DFT results

compound	case	theory	remark	result
Ru(0001) fully covered with fcc-site H	C atom (bonded to 3 H and N; one of 2 alike) of intact adsorbed SiH3(NMe2), adsorption density 0.99 nm⁻²	r2SCAN+rVV10	-	minimum bond distance r<sub>min</sub>(C–H) 1.09 angstrom; longest C–H bond length 1.10 angstrom; bond length d(C-N) 1.46 angstrom; height along the surface normal, measured from the adsorbate-free slab's topmost heavy atom 3.4 angstrom
hydroxylated monoclinic HfO2(-111), with 2.3 terminal OH and 2.3 bridging OH per nm²	surface Hf atom (bonded to 7 O and H; 2.0 Å below the adsorbate-free surface's top heavy atom) beside intact adsorbed SiH3(NMe2), coverage 0.76 per nm²	r2SCAN on r2SCAN+rVV10 geometries	-	Bader charge on Hf in the ground state 2.61 e; QTAIM charge of Hf in the presence of the core hole, including the hole's charge 2.73 e
amorphous Ga-Zn oxide (Ga:Zn = 1:1)	O atom (bonded to 2 Ga and 1 Zn; to 2 Ga and 2 Zn without the defect; 3.46 Å from the defect) at interstitial H (charge +1; as a hydroxyl; nearest metals Ga at 2.4 Å, Zn at 2.4 Å, Ga at 2.7 Å, Ga at 2.7 Å and Zn at 2.9 Å)	DFT (r2SCAN)	such values missed their lab check; a learned potential made the glass; includes a lasting rearrangement of the glass	oxygen-17 quadrupolar coupling C_Q 5.06 MHz; quadrupolar asymmetry parameter η<sub>Q</sub> 0.86
otherwise clean AlAs(110)	reaction AsH3(g) + Cl* → AsH2* + HCl(g) (exchange with a surface group; the molecule's H atom bonds to the surface group's Cl atom, and the rest of the molecule stays on the surface) at a surface Al atom, a neighbouring As bears H, 1.36 nm² cell	r2SCAN+rVV10	the saddle may be that of another motion	TS bond length of the new H-Cl bond 1.32 angstrom; TS bond length of the scissile As-H bond 2.96 angstrom; TS bond length of the scissile Al-Cl bond 2.57 angstrom